Simulation summary

Nb6 Rh1 W1 [No. 139] was studied in r2SCAN meta-GGA, where its minimum Nb–Rh interatomic distance equals 2.80 Å, its minimum Nb–W interatomic distance equals 2.80 Å and its Nb–Nb nearest-neighbor distance equals 2.81 Å.

Br1 Ca1 H1 [No. 63] was studied in r2SCAN+rVV10, where its minimum Ca–H interatomic distance equals 2.30 Å and its minimum Ca–Br interatomic distance equals 3.01 Å.

Cs3ThU2O9 [P3m1] was studied in r2SCAN+U, where its minimum U–O interatomic distance equals 2.09 Å, its minimum Th–O interatomic distance equals 2.32 Å and its minimum Cs–O interatomic distance equals 3.12 Å.

Within r2SCAN+rVV10, BaBi2Sb [C2/m] is found to have a Bi–Bi nearest-neighbor distance of 3.16 Å, a minimum Bi–Sb interatomic distance of 3.23 Å and a minimum Ba–Sb interatomic distance of 3.59 Å.

Within r2SCAN meta-GGA, Ca1 In4 Pd1 [No. 63] is found to have a minimum Pd–In interatomic distance of 2.69 Å, an In–In nearest-neighbor distance of 3.04 Å and a minimum Ca–In interatomic distance of 3.23 Å.

Cr8 In1 Ta3 [No. 156] was studied in r2SCAN meta-GGA, where its Cr–Cr nearest-neighbor distance equals 2.39 Å, its minimum Ta–Cr interatomic distance equals 2.82 Å and its minimum Cr–In interatomic distance equals 2.86 Å.

Within r2SCAN meta-GGA, KBi3O4Br2 [Amm2] is found to have a minimum Bi–O interatomic distance of 2.20 Å, a minimum K–O interatomic distance of 2.69 Å and a minimum K–Br interatomic distance of 3.28 Å.

Cs2 Eu1 F5 [No. 12] was studied in r2SCAN meta-GGA, where its minimum Eu–F interatomic distance equals 2.19 Å and its minimum Cs–F interatomic distance equals 2.95 Å.

Within r2SCAN meta-GGA, Au1 Mg4 Sr1 [No. 51] is found to have a minimum Mg–Au interatomic distance of 2.69 Å and a minimum Sr–Au interatomic distance of 3.19 Å.

Ag1 O6 Tl1 V2 [No. 15] was studied in r2SCAN meta-GGA, where its minimum V–O interatomic distance equals 1.64 Å, its minimum Ag–O interatomic distance equals 2.41 Å and its minimum Tl–O interatomic distance equals 2.67 Å.

VCoNi2 [P4/mmm] was studied in r2SCAN meta-GGA, where its Ni–Ni nearest-neighbor distance equals 2.46 Å and its minimum V–Co interatomic distance equals 2.46 Å.

Within r2SCAN meta-GGA, CrHf3Se6 [R-3] is found to have a minimum Hf–Se interatomic distance of 2.67 Å and a minimum Cr–Se interatomic distance of 2.68 Å.

Within r2SCAN meta-GGA, Cr2 O7 Zn1 [No. 4] is found to have a minimum Cr–O interatomic distance of 1.56 Å and a minimum Zn–O interatomic distance of 1.92 Å.

Cu2 Fe1 La8 [No. 12] was studied in r2SCAN meta-GGA, where its minimum La–Fe interatomic distance equals 2.69 Å and its minimum La–Cu interatomic distance equals 2.91 Å.

F4 Gd1 Rb1 [No. 123] was studied in r2SCAN meta-GGA, where its minimum Gd–F interatomic distance equals 2.34 Å and its minimum Rb–F interatomic distance equals 2.80 Å.

Within r2SCAN meta-GGA, La2RhGe [P21/m] is found to have a minimum Rh–Ge interatomic distance of 2.65 Å and a minimum La–Rh interatomic distance of 2.82 Å.

Within r2SCAN meta-GGA, NaLa2RhO6 [P21/c] is found to have a minimum Rh–O interatomic distance of 1.92 Å, a minimum Na–O interatomic distance of 2.23 Å and a minimum La–O interatomic distance of 2.38 Å.

Within r2SCAN meta-GGA, Cs1 O6 Pa1 U1 [No. 74] is found to have a minimum U–O interatomic distance of 2.06 Å, a minimum Pa–O interatomic distance of 2.14 Å and a minimum Cs–O interatomic distance of 3.46 Å.

Within r2SCAN+rVV10, C12H2Cl2N8O14 [No. 14] is found to have a minimum H–O interatomic distance of 1.00 Å, a minimum O–N interatomic distance of 1.21 Å, a N–N nearest-neighbor distance of 1.28 Å, a minimum C–O interatomic distance of 1.31 Å, a minimum C–N interatomic distance of 1.37 Å and a C–C nearest-neighbor distance of 1.38 Å.

Bi3 Mg6 Sb1 [No. 36] was studied in r2SCAN+rVV10, where its minimum Mg–Sb interatomic distance equals 2.74 Å and its minimum Mg–Bi interatomic distance equals 2.86 Å.

Ba3 Bi4 Ca2 [No. 12] was studied in r2SCAN+rVV10, where its Bi–Bi nearest-neighbor distance equals 3.05 Å, its minimum Ca–Bi interatomic distance equals 3.10 Å and its minimum Ba–Bi interatomic distance equals 3.49 Å.

Within r2SCAN meta-GGA, Sc2Pd3Zn2 [C2/m] is found to have a minimum Pd–Zn interatomic distance of 2.54 Å and a minimum Sc–Pd interatomic distance of 2.71 Å.

Within r2SCAN meta-GGA, Cu1 Pt3 Ta1 [No. 15] is found to have a minimum Pt–Cu interatomic distance of 2.69 Å, a minimum Ta–Pt interatomic distance of 2.69 Å and a Pt–Pt nearest-neighbor distance of 2.73 Å.

Ag1 Al1 Se2 [No. 156] was studied in r2SCAN meta-GGA, where its minimum Al–Se interatomic distance equals 2.52 Å and its minimum Ag–Se interatomic distance equals 2.54 Å.